thermal ALD of Mo on Mo(321) from Mo(C6H6)2, then O2, doses: 10 Pa for 2 s then 100 Pa for 10 s, with 5 s purges by a mean-field microkinetic model on RPBE//rev-vdW-DF2 (worse than guessing on published processes) (remark: this model missed its lab check; the growth of metal is probably false, as such processes give oxides; every site acts as a step edge in the model; the precursor already loosens a ligand as it lands; the model has no sink for the precursor's carbon, so any that stays limits growth; saturation is unsure, as dense layers rebuild the surface; near this end, the outcome rests on a by-product's vapour pressure, which is very unsure; near this end, the lack of growth may be false, as a ligand can't leave in the model) -> lowest temperature of the ALD window (scanned from 50 to 400 °C) 300 °C
the aqueous cleavage of the Si-C bond of Si(OSiH3)2(OH)-CH3 (a cluster model of a low-k organosilicate) by H3PO4, 3 further explicit waters, etchant at 1 mol/L, direct path with no adduct by r²SCAN-D4/SMD//B3LYP-D4 (remark: this method missed its lab check) -> Gibbs energy of the reactant complex relative to the separated reactants (25 °C) 21.1 kJ/mol, Gibbs energy of the transition state relative to the separated reactants (Si-O forms, Si-C breaks and 3 H transfers, 25 °C) 172.9 kJ/mol, Gibbs energy of the product complex relative to the separated reactants (25 °C) -73.9 kJ/mol
wurtzite aluminum nitride [#186], Cl-on-N substitution (Cl(N)), net magnetization 1 μB (q = +1), 0 μB (q = 0), metastable geometry for q = 0 by HSE06 (remark: such values missed their lab check) -> relaxation energy (charge +1, from the geometry of charge 0) 1.15 eV, Huang Rhys factor (charge +1, from the geometry of charge 0) 18, effective phonon energy (charge +1, along the +1/0 configuration coordinate) 58 meV, relaxation energy (charge 0, from the geometry of charge +1) 0.87 eV, Huang Rhys factor (charge 0, from the geometry of charge +1) 13, effective phonon energy (charge 0, along the +1/0 configuration coordinate) 60 meV
iridium dioxide [#136], diffusion of interstitial Na by r2SCAN -> Bader charge of Na (at the transition state) 0.82 e, magnetic moment of Na (at the transition state) 0 μB, relaxation volume (at the transition state) 8.5 Å³, shortest Na-O distance (at the transition state) 2.03 Å, shortest Na-Ir distance (at the transition state) 2.49 Å
Ni(tmeda)Cl2* + Al(CH3)2* → Ni(tmeda)Cl* + Al(CH3)2Cl* on Al-terminated Ni2Al3(10-11), tmeda: tetramethylethylenediamine by rev-vdW-DF2 (remark: this method puts whole depositions too far uphill) -> reaction energy (each species adsorbed separately) -0.54 eV
gaseous GeMe3(O2CH), name: (formato)trimethylgermane by binary-encounter-Bethe (BEB) theory on G0W0 levels//ωB97X-D3(BJ) (remark: not checked against measurements) -> electron-impact ionization rate coefficient (Maxwellian electrons, kT = 2 eV) 2.7e-16 m³/s, electron-impact ionization rate coefficient (Maxwellian electrons, kT = 3 eV) 2.7e-15 m³/s, electron-impact ionization rate coefficient (Maxwellian electrons, kT = 5 eV) 2e-14 m³/s, electron-impact ionization rate coefficient (Maxwellian electrons, kT = 10 eV) 1.1e-13 m³/s
amorphous InGaZnO_x (In/Ga/Zn molar ratio 1/1/4), O atom (bonded to 1 In and 3 Zn; 3.00 Å from the defect) at an O vacancy with one H 3.8 Å away (charge -1; as H on metal; the missing O was bonded to 1 In, 1 Ga and 2 Zn; the metals nearest to the vacant site are Zn at 1.6 Å, In at 1.6 Å, Zn at 2.1 Å, Zn at 2.4 Å and Ga at 2.9 Å) by r2SCAN (remark: such values missed their lab check; a learned potential made the glass; it may ionize in a larger cell; metals trap two of the electrons, and in HSE06 such forms are almost never as stable as charge +1) -> quadrupole coupling C_Q of ¹⁷O -0.99 MHz, field-gradient asymmetry η 0.21
Ge(110) with a monolayer of H (one on each outermost Ge atom), etch step (*Ge)(*GeH)2GeF + HF(g) → (*GeH)2GeF2 + *GeH (HF breaking the Ge-Ge back bond), 1.36 nm² slab model by r²SCAN+rVV10 -> length of the new Ge-F bond in the product 1.76 Å, length of the new Ge-H bond in the product 1.54 Å
unmodified NiAl (110) surface, ordered monolayer of the phosphonic acid C11H26NO3P (R-PO(OH)2 → RPO3H* + ½ H2, R = 11-aminoundecyl), areal density 3.46 nm⁻², 2-molecule supercell by optB88-vdW on rev-vdW-DF2 geometries (remark: this kind of calculation missed its lab check; such changes were mostly too negative; noisy by about 0.05 eV) -> change in work function on coating -1.84 eV
Cl/Cu(110) at a coverage of 5.6 atoms/nm², recoil ejection of Cl from the surface, primary knock-on atom Cl in the topmost position, 2 Cl–Cu bonds to the slab, directed along the normal toward vacuum, 0.72 nm² cell, 0 K by r²SCAN molecular dynamics (remark: this method missed its lab check on differences between elements' cohesive energies) -> threshold recoil energy 3.91 eV, ratio of the threshold recoil energy to the frozen-atom removal energy 1.07
AlN (P63mc) at a doping level of 1.3×10²¹ cm⁻³ (2.78% substitution of Al by In), neutral dopants in a periodic supercell, undoped r2SCAN lattice parameters, without SOC by LAK on r²SCAN geometries (remark: not checked against measurements) -> calculated band gap of the undoped host 5.365 eV, calculated gap between the doped cell's filled and empty bands (at the sampled k-points) 5.108 eV
monoclinic gallium(III) oxide, Mg–vacancy defect pair (Mg(Ga)–V(Ga)), Ga sites with 4 O ligands, mean bond length 1.84 Å, and 6 O ligands, mean bond length 2.00 Å, net spin moment 2 μB when the charge is -2 and 1 μB when it is -3, metastable geometry at charge -3 by DD-r²SCAN (remark: the pair isn't bound at some charges; the host also self-traps holes; its two charges lie on unlike sites; from an extrapolated curve; such barriers missed their lab check, and real ones can be far lower) -> classical capture barrier from the configuration-coordinate curves (hole capture at charge -3) 1.05 eV
amorphous InGaZnO_x (In/Ga/Zn molar ratio 1/1/2), O atom (neighbours Ga at 1.87 Å (which has 4 O), Zn at 2.00 Å (4 O), In at 2.04 Å (4 O); 2.48 Å from the defect) at an O vacancy (charge +2; the missing O was bonded to 1 In, 1 Ga and 1 Zn; nearest metals In at 2.2 Å, Ga at 2.3 Å, Zn at 2.4 Å, Zn at 3.2 Å and Zn at 3.3 Å) by r2SCAN (remark: not checked against measurements; a learned potential made the glass; without the cell's charged background, about 0.2 eV higher per unit of positive charge; with the core hole its sign may differ) -> initial-state O 1s binding-energy shift (relative to its element's mean in the defect-free film) 0.42 eV, initial-state O 1s binding-energy shift (relative to the same atom without the defect) 0.75 eV
beta-Si3N4 (10-10) (clean surface), C atom (in a molecule with no bond to the surface; bonded to 3 H and Ga; C-Ga 1.92 Å) of intact adsorbed GaMe3, coverage = 0.76/nm2 by PBEsol ΔSCF on r²SCAN+rVV10 geometries (remark: not checked against measurements; partly dissociated, with a bond stretched by over 18%; at best metastable, as a reacted form is lower; less sure, as electrons probably drifted into a level that the hole pulls down; a charge-transfer final state, so the main line may lie higher) -> core-level C 1s binding-energy shift (relative to C bonded to 3 H and Ga in gaseous GaMe3) 2.12 eV
diplatinum silicide [#139], free-standing 1.22 nm thick (112) film, number of atomic layers: 6, T: 300 K, transport axis: [1-10] by PBEsol on rescaled r²SCAN geometries (remark: not checked against measurements) -> ballistic conductance per width (Fermi level shifted by -0.2 eV) 7.24 G₀/nm, ballistic conductance per width (Fermi level shifted by -0.1 eV) 7.19 G₀/nm, ballistic conductance per width (Fermi level shifted by +0.1 eV) 6.12 G₀/nm, ballistic conductance per width (Fermi level shifted by +0.2 eV) 6.58 G₀/nm
adsorbed H2 on tetragonal MoSi2(112) (Si termination, 8.1 Cl/nm² preadsorbed), lateral cell area: 1.24 nm² by optB88-vdW//rev-vdW-DF2 (remark: the same calculation in rev-vdW-DF2 missed its lab check on clean surfaces; the surface itself rearranges; the layer rearranges into a lower form than its reference; may include a further rebuilding of the surface) -> adsorption energy (negative if bound) -0.09 eV, change in adsorption energy from the clean surface (positive if weaker) -0.01 eV
tantalum monocarbide [#225], Cd-on-Ta substitution (Cd(Ta)), chemical potentials bounded by the elemental phases or spontaneous vacancy formation, competing compounds not considered by PBEsol on r²SCAN geometries (remark: not checked against measurements) -> solution energy (Ta-rich, Cd from bulk Cd) 4.52 eV, solution energy (C-rich, Cd from bulk Cd) 4.09 eV
Zr(N(CH3)2)4 on a clean Ti(0001) slab, associative (non-dissociative) adsorption at 0.84 nm⁻² by r²SCAN+rVV10 (remark: may include a change of the slab's magnetic state; the slab's magnetism is unchecked; the slab's magnetism is probably much exaggerated; at best metastable, as a reacted form is lower in r2SCAN+rVV10) -> shortest bond from adsorbate Zr to surface Ti 2.86 Å, shortest bond from adsorbate H to surface Ti 2.20 Å, shortest bond from adsorbate N to surface Ti 2.12 Å, largest change in Zr-N bond length on adsorption 0.228 Å, largest change in C-N bond length on adsorption 0.032 Å, largest change in C-H bond length on adsorption 0.031 Å
hydroxylated (111) surface of bixbyite-type In2O3 with a bridging OH coverage of 3.4 nm⁻², surface In atom (bonded to 5 O, and to N of the adsorbate; 1.7 Å below the adsorbate-free surface's top heavy atom; one of 3 alike) beside the adsorbed product of the step OH* + N2H4 → NHNH2* + H2O, coverage = 0.56/nm2 by r²SCAN ΔSCF on r²SCAN+rVV10 geometries (remark: the product may have lower forms) -> core-level In 3d5/2 binding-energy shift (relative to the substrate's own line) 0.32 eV, initial-state part of the In 3d5/2 shift (relative to the substrate's own line) 0.25 eV, final-state (screening) part of the In 3d5/2 shift (relative to the substrate's own line) 0.07 eV
cation-codoped polar orthorhombic ZrO2 containing Sc (6.25% of cation sites) and W (3.12% of cation sites), zero stress, one Zr29Sc2WO64 special quasirandom structure (SQS) by PBEsol -> mean static permittivity (at fixed strain) 27.0, static permittivity along the long axis a (at fixed strain) 22.9, static permittivity along b (at fixed strain) 29.6, static permittivity along the polar axis c (at fixed strain) 28.5
first transition state in the aqueous cleavage of the Si-H bond of Si-H at a corner of a ten-atom cage cut from silicon and capped with H, as on a (111) face (a cluster model of silicon) by water (helped by NH3), 3 further explicit waters, etchant at 1 mol/L, associative path; at this point: Si-O forms and H transfer by ωB97M-V/SMD//B3LYP-D4 -> Si-H Wiberg bond order (bond to the leaving group) 0.93, intrinsic atomic orbital charge on the central Si 0.20 e, intrinsic atomic orbital charge on the leaving H -0.11 e, Si-O Wiberg bond order (forming bond) 0.15
amorphous SiO2 surface with 1.4 free OH/nm², etch step (*O)3SiF + HF(g) + NH3(g) → (*O)2SiF2 + *OH + NH3(g) (HF breaking the Si-O back bond, with NH3 as the proton's relay), at the Si atom initially bonded to one F (1.58 Å) and three O (1.62, 1.64, 1.66 Å), 1.66 Å bond cleaved, 1.45 nm² surface cell by RPBE//r²SCAN+rVV10 (remark: not checked against measurements; one patch of a glass that a learned potential made; one site of one small amorphous model; other bonds change too; the surface is metastable, as it has a lower form) -> reaction energy (from the separated reactants to the separated products) -1.22 eV, desorption energy of the gaseous product 0.25 eV
antiferrodistortive STO, Os-on-Ti substitution (Os(Ti)), spin state with total moment 2 μB for defect charge 0 and 1 μB for defect charge -1 by HSE06 (remark: the carrier changes its orbital on the way; depends on the cell's size; may include a distortion of the host itself; from an extrapolated curve; such barriers missed their lab check, and real ones can be far lower) -> classical capture barrier from the configuration-coordinate curves (hole capture at charge -1) 1.75 eV
the reaction N2O* → NO* + N* on Ru(0001) precovered with 1.9 (MeCp) per nm², 1.59 nm² cell by harmonic transition-state theory on rev-vdW-DF2 (remark: this method missed its lab check on clean surfaces' barriers) -> log10 of the forward rate constant in s⁻¹ (200 °C) 11.1, log10 of the forward rate constant in s⁻¹ (300 °C) 11.4, log10 of the forward rate constant in s⁻¹ (400 °C) 11.6, log10 of the backward rate constant in s⁻¹ (300 °C, per site at unit coverages) -7.5, log10 of the reaction probability per collision from the gas (300 °C, if the layer doesn't block it) 0.0
Hf [P63/mmc], Sc migration by the vacancy mechanism, on Hf's site, paired with a vacancy of Hf by PBEsol on r²SCAN geometries (remark: not checked against measurements) -> migration barrier (in all three dimensions) 0.95 eV, top of the highest hop in which the guest moves (above the lowest guest-vacancy pair) 0.76 eV, solute-vacancy binding energy (positive if they attract) 0.00 eV
H-capped 4H-SiC(11-20), neutral O atom on C's site, lateral cell size 1.07 nm² by HSE06-D3(BJ)//r²SCAN+rVV10 (remark: includes a rearrangement of the surface; its k-points omit Γ, so the gap may be too wide; the dopant has lost some of that site's bonds) -> calculated gap of the thin slab with its surface states (with O in the fifth atomic layer) 2.78 eV, highest occupied level of the slab (with O in the fifth atomic layer, relative to vacuum) -4.59 eV, lowest unoccupied level of the slab (with O in the fifth atomic layer, relative to vacuum) -1.81 eV
gas-phase reaction Ir(C5Me5)(cod) → Ir(C5Me5) + cod, cod: 1,5-cyclooctadiene by a collision-limit estimate on ωB97M(2)//PBE0-D3(BJ) (remark: not checked against measurements) -> log10 of an upper bound on the high-pressure rate constant in s⁻¹ (200 °C) -36.9, log10 of an upper bound on the high-pressure rate constant in s⁻¹ (300 °C) -26.8, log10 of an upper bound on the high-pressure rate constant in s⁻¹ (400 °C) -19.7
ZrHI3* + H* → ZrI3* + H2* step on Al-terminated ZrAl3(110) with the D0₂₃ structure by harmonic transition-state theory on optB88-vdW//rev-vdW-DF2 (remark: the same calculation in rev-vdW-DF2 missed its lab check on barriers; the saddle is only one stage's, and another may be higher; a lower path, on which other bonds change too, may exist; DFT didn't follow the whole path) -> log10 of the forward rate constant in s⁻¹ (200 °C, per site at unit coverages) 2.3, log10 of the forward rate constant in s⁻¹ (300 °C, per site at unit coverages) 4.5, log10 of the forward rate constant in s⁻¹ (400 °C, per site at unit coverages) 6.1, log10 of the backward rate constant in s⁻¹ (300 °C, per site at unit coverages) 9.1
ML PtS2 atop polar ML CuBiP2S6, √3×√3 on 1×1, 30° twist, polar layer lattice-matched by strain, its polarization P directed toward PtS2, contact at its Cu-side surface by optB86b-vdW (remark: not checked against measurements) -> valence band maximum relative to the vacuum above -6.065 eV, conduction band minimum relative to the vacuum above -4.737 eV
4H-SiC [P63mc], Re on C's site, 4H polytype, quasi-cubic (k) C site, charge +1, 2 unpaired electrons, Re relaxed off the site by r2SCAN -> distance from Re to Si (the 4th nearest Si among the neighbors of Re and of its starting site) 2.60 Å, stretching force constant between Re and Si (the 4th nearest Si among the neighbors of Re and of its starting site) 2.6 eV/Å²
HfO2 on In2O3 (both amorphous), Hf atom (bonded to 5 O at 2.00 to 2.13 Å and 1 F at 2.35 Å; bonded to the added F; 3.3 Å into the amorphous HfO2 from the interface) at an O vacancy with added F (charge +1; 2.3 Å into the amorphous HfO2 from the interface) in a stack by r²SCAN ΔSCF on HSE06 geometries (remark: atoms' shifts narrowly missed their lab check; one small model of the interface; the frozen core made Hf's shifts 21% too large in test molecules) -> core-level Hf 4f binding-energy shift (relative to the mean line inside the amorphous HfO2 without the defect) -0.02 eV
a free-standing (001) film of 6 cation layers cut from polar orthorhombic (Pca21) ZrO2, polar axis c, 1×2 cell, with 2 × (OH⁻ added on the positive face and H⁺ added on the negative face), doped with 2 La for Zr and 1 O vacancy per 53 Å² cell, dopants in the middle layers by one-shot HSE06 on r²SCAN+rVV10 orbitals and geometries (remark: not checked against measurements; the doped film is only metastable; sensitive to the arrangement of H; the k-mesh can miss a band edge) -> ionisation energy (polarization's positive face) 7.21 eV, ionisation energy (polarization's negative face) 7.77 eV, electron affinity (polarization's positive face) 2.09 eV, electron affinity (polarization's negative face) 2.65 eV, calculated band gap (counting any surface states) 5.1 eV